Computed values

## HgZnS2 (P-4m2), (112) surface, ending in S over HgZn
DFT-r2SCAN results
γ_surf: 0.4 J m-2

## CsCdP3O9 (Pnma), cadmium self-interstitial (Cd_{i})
r2SCAN with HSE06 band edges results
remark: further charges may be stable
(2+/1+) double donor level above the valence band: 2.81 eV
(2+/1+) double donor level below the conduction band: 3.61 eV
(1+/0) donor level above the valence band: 3.40 eV
(1+/0) donor level below the conduction band: 3.02 eV

## SrLaAsSe (R3m), arsenic vacancy (VAs)
r2SCAN+rVV10 with HSE06 band edges results
remark: further charges may be stable
spectral width of the emission at T = 300 K (e⁻ capture, initial q = +3): 0.32 eV

## Cs3AlP2 (P21/c), (100) surface, ending in Cs over Cs and Cs, from the bulk band edges
r2SCAN+rVV10 results
VBM depth below vacuum: 1.9 eV

## Pt3B2 (R-3c), (0001) surface, ending in B over 3 Pt
DFT-r2SCAN results
average surface stress (f_xx + f_yy)/2 (positive in tension): 2.6 N/m

## IrAsS4 (C2/m), (100) face, terminated by S over S and IrAs, from the bulk band edges
r2SCAN+rVV10 results
VBM depth below vacuum: 6.0 eV

## TeSe (I4/mmm), (001) face, terminated by Se over Te
r2SCAN+rVV10 results
γ_surf: 0.3 J m-2

## KAu(IO3)4 (C2), self-trapped hole (STH)
DFT-r2SCAN results
stabilisation energy of the self-trapped state: 0.72 eV
trap level above the valence band edge: 2.09 eV
lattice deformation energy: 1.37 eV

## hcp Hf (P63/mmc), dilute Sb impurity
DFT-r2SCAN results
remark: it replaces Hf
solution energy referenced to the solute's elemental chemical potential: -0.96 eV
dissolution energy at saturation: 0.79 eV
ΔV: -3.0 Å³ per solute atom

## primitive tetragonal YRh4B4, (001) face, terminated by Y over Rh2B2
DFT-r2SCAN results
work function Φ: 2.5 eV

## GaSbS3 (Pnma), (001) surface, ending in S over Sb
r2SCAN+rVV10 results
energy per unit area to cleave the crystal: 23.1 meV/Å^2
average surface stress (f_xx + f_yy)/2 (positive in tension): -0.1 N/m

## pseudocubic Si3P4 (P-43m), phosphorus-on-silicon antisite defect (PSi), in the growth limit that most favours this defect
r2SCAN with HSE06 band edges results
remark: further charges may be stable
defect formation energy ΔH_D,q (q = +1, E_F = E_V): 0.18 eV
defect formation energy ΔH_D,q (q = 0, E_F = E_V): 1.16 eV

## CrOF (Pmmn)
r2SCAN+U+rVV10 results
layer thickness d (between outermost atomic centres): 4.19 angstrom
bulk layer spacing d: 5.54 angstrom
closest interlayer contact distance: 2.79 angstrom

## In6SbO12 (R-3), (21-34) face, terminated by InO3 over In4SbO6
DFT-r2SCAN results
work function Φ: 6.5 eV

## BaSeS (Cmcm)
r2SCAN+rVV10 results
volume per atom: 30 A^3/atom

## PdS2O7 (P21/c)
DFT-r2SCAN results
d_NN(S–O): 1.44 angstrom
d_NN(Pd–O): 2.19 angstrom

## Bi2Mg4O9 (P-3c1), magnesium vacancy (VMg), 4d position, fractional coordinates 1/3, 2/3, 0.31
r2SCAN with HSE06 band edges results
remark: further charges may be stable
(3+/2+) triple donor level above the valence band: 0.83 eV
(3+/2+) triple donor level below the conduction band: 2.02 eV
(2+/1+) double donor level above the valence band: 0.83 eV
(2+/1+) double donor level below the conduction band: 2.01 eV
(1+/1-) transition level above the valence band: 1.45 eV
(1+/1-) transition level below the conduction band: 1.40 eV

## InAsS3 (Pnma), iron dopant on an arsenic site (FeAs), in the growth limit that most favours this defect
r2SCAN+rVV10 with HSE06 band edges results
energy of defect formation with the Fermi level at the gap centre: 1.18 eV

## Ba3Lu2O6 (I4/mmm), (001) surface, ending in O over Ba, from the bulk band edges
DFT-HSE06 results
electron affinity χ: 1.3 eV

## UPdSn (P63/mmc), (0001) face, terminated by U over PdSn
DFT-r2SCAN results
work function Φ: 2.7 eV

## ErMoB4 (Pbam), (100) surface, ending in B (out of ErMoB) over B, ErMo (out of ErMoB) and B, from the bulk band edges
DFT-r2SCAN results
remark: 4f levels left out
electron affinity χ: 4.2 eV

## HfSiO4 (I41/amd), B_{i} diffusion, zircon-type, +3 charge state
DFT-HSE06 results
migration barrier E_m in the [0 0 1] direction: 0.60 eV

## Zn3BeSe4 (I-42m), selenium vacancy (VSe)
DFT-HSE06 results
(2+/0) transition level above the valence band: 1.34 eV
(2+/0) transition level below the conduction band: 1.63 eV
(0/2-) transition level above the valence band: 2.70 eV
(0/2-) transition level below the conduction band: 0.28 eV

## C14 Laves phase TaCo2, (10-11) face, terminated by a half-occupied layer of Ta over 2 Co and, on the other side, terminated by a half-occupied layer of Ta over TaCo
DFT-r2SCAN results
average surface energy of the two slab faces: 2.91 J m-2
mean tensile surface stress τ (in-plane average): 2.1 N/m

## zircon-type LuVO4, (110) face, terminated by 2 O over LuV, from the bulk band edges
DFT-r2SCAN results
electron affinity χ: 5.0 eV

## FeP3O11 (C2/c), (010) face, terminated by O (out of PO3) over 2 O, 2 O (out of PO3), 2 P, a half-occupied layer of O, 2 O, PO (out of PO3), 2 O, 2 Fe, 2 O, 2 O, PO2 (out of PO3) and 2 P, from the bulk band edges
r2SCAN+U results
VBM depth below vacuum: 9.9 eV

## M-type LuTaO4, tantalum self-interstitial (Ta_{i}), in the growth limit that most favours this defect
r2SCAN with HSE06 band edges results
defect formation energy ΔH_D,q (q = -1, E_F = E_V): 9.76 eV

## Ba4MgSi2N6 (Fddd), silicon-on-magnesium antisite defect (SiMg), in the growth limit that most favours this defect
r2SCAN with HSE06 band edges results
remark: further charges may be stable
energy of defect formation with the Fermi level at the gap centre: 2.01 eV

## Sb0.25Bi0.75 (R-3m), randomly substituted solid solution
r2SCAN+rVV10 results
volume per atom: 34 A^3/atom

## C (Fd-3m), iron interstitial (Fe_{i})
r2SCAN with HSE06 band edges results
(2+/1+) double donor level above the valence band: 0.26 eV
(2+/1+) double donor level below the conduction band: 5.04 eV
(1+/0) donor level above the valence band: 1.70 eV
(1+/0) donor level below the conduction band: 3.61 eV
(0/1-) acceptor level above the valence band: 3.52 eV
(0/1-) acceptor level below the conduction band: 1.78 eV

## ZrMo2O8 (C2/m), molybdenum-on-zirconium antisite defect (MoZr), in the growth limit that most favours this defect
r2SCAN+rVV10 with HSE06 band edges results
defect formation energy ΔH_D,q (q = +2, E_F = E_V): -4.58 eV
defect formation energy ΔH_D,q (q = +1, E_F = E_V): -2.04 eV
defect formation energy ΔH_D,q (q = 0, E_F = E_V): 0.87 eV
defect formation energy ΔH_D,q (q = -1, E_F = E_V): 4.18 eV
defect formation energy ΔH_D,q (q = -2, E_F = E_V): 9.36 eV

## Ba6Sc2Al4O15 (P2/c), lanthanum dopant on a barium site (LaBa), 4g site at (0.5, 0.25, 0.58)
r2SCAN with HSE06 band edges results
emission FWHM at 300 K for hole capture in charge state 0: 0.70 eV